{"compound": "rhombohedral Al3Ga2P4As", "space_group": "R3m", "method": "PBE+D3(BJ)", "conduction-band effective mass [mₑ]": 0.36}